* chalcopyrite-type ZnGeP2, -1% biaxial strain in the (110) plane: r²SCAN perpendicular strain ε_⊥ along the (110) normal 0.541 %